MnGa2Cl8 (space group Pc) | r2SCAN+U+rVV10 | electron mass (normal to the bc plane) 0.71 m_e | electron mass (along c) 2.2 m_e | electron mass (along b) 3.0 m_e
Tl2Bi2SnS6 (space group P-31m) | r2SCAN+rVV10 | electron mass (in the ab plane) 0.45 m_e | electron mass (along c) 0.52 m_e
FrTmO2 (space group P63/mmc) | r²SCAN | electron mass (in the ab plane) 0.32 m_e | electron mass (along c) 0.81 m_e
K4Au2IBr (space group P2/m) | r2SCAN+rVV10 | electron mass (along b) 0.37 m_e | electron mass (at 2° from a) 0.49 m_e | electron mass (at 2° from the normal to the ab plane) 0.99 m_e
FrNaF2 (space group P4/nmm) | r²SCAN | electron mass (in the ab plane) 0.39 m_e | electron mass (along c) 0.41 m_e
LaTiNbO6 (space group C2) | r²SCAN | electron mass (at 2° from c) 3.5 m_e | electron mass (at 2° from the normal to the bc plane) 8.1 m_e | electron mass (along b) 8.8 m_e
ordered BBr2Cl (space group Pm) | r2SCAN+rVV10 | electron mass (at 4° from [101]) 1.9 m_e | electron mass (at 4° from [10−1]) 2.0 m_e | electron mass (along b) 13 m_e
Ba2Cu2F7 (space group P-1) | r²SCAN | electron mass (at 16° from [1−11]) 18 m_e | electron mass (at 7° from [111]) 30 m_e
RuC4O4I2 (space group C2/c) | r2SCAN+rVV10 | electron mass (at 8° from [10−1]) 1.8 m_e | electron mass (along b) 3.5 m_e | electron mass (at 21° from the normal to the bc plane) 9.3 m_e
NH4VP2O7 (space group P21/c) | r2SCAN+U | electron mass (along c) 4.9 m_e | electron mass (along b) 8.7 m_e
Na4CaP2 (space group R-3m) | r²SCAN | electron mass (in the ab plane) 0.21 m_e | electron mass (along c) 0.16 m_e
SrLaCuSe3 (space group P21/m) | r2SCAN+rVV10 | electron mass (along b) 0.37 m_e | electron mass (at 2° from a) 0.42 m_e | electron mass (at 2° from the normal to the ab plane) 3.8 m_e